Calculated properties

formula & space group & system & functional & remark & result \\
\hline
(100) tetragonal BaNd₂PtO₅ surface & P4/mbm, no. 127 & Nd-terminated, with 2 O beneath, from the bulk band edges & DFT-HSE06 & 4f levels left out & EA 0.29 eV \\
cubic NiCu₇ & Fm3̄m, no. 225 & neutral vacant Cu site (Va_Cu), Wyckoff position 4b (0.5, 0.5, 0.5), in the Cu-rich limit & DFT-r2SCAN & - & defect formation enthalpy ΔH_f 1.16 eV \\
tetragonal BaZrO₃ & I4/mcm, no. 140 & neutral vacant O site (Va_O), 4a site (0, 0, 0.25), O-rich conditions & DFT-r2SCAN & - & defect formation enthalpy ΔH_f 7.01 eV \\
triclinic K₄SnO₄ & P1̄, no. 2 & K-site Er (Er_K), 2i site at (0.27, 0.01, 0.94), under the growth conditions most favorable for the defect & r2SCAN with HSE06 band edges & further charges may be stable & formation energy at the VBM for charge state +2 -3.88 eV \\
hafnon (HfSiO₄) & - & (101) slab, Hf-terminated, with 2 O beneath & DFT-r2SCAN & - & outward displacement of the outermost Hf atoms relative to the slab centre -0.36 Å \\
(010) orthorhombic ordered Cd₀.₂Zn₀.₈Te₀.₈Se₀.₂ surface & Imm2, no. 44 & Te-terminated, with Zn and CdSe beneath, from the bulk band edges & r2SCAN+rVV10 & - & ionization potential (IP) 5.46 eV \\
BiAsO4 & I41/a & (110) surface, ending in 2 O over BiAs & DFT-r2SCAN & - & occupied surface-state energy relative to the VBM 0.36 eV; isotropic surface stress f (tensile positive) -1.6 N/m \\
cubic BN & F4̄3m, no. 216 & Si–H complex (Si_B–Hᵢ) & PBE0 & - & association energy (isolated defects minus complex) for Si_B• + Hᵢ• -> (Si_B–Hᵢ)•• -0.68 eV; association energy (isolated defects minus complex) for Si_B• + Hᵢ′ -> (Si_B–Hᵢ)× 2.26 eV \\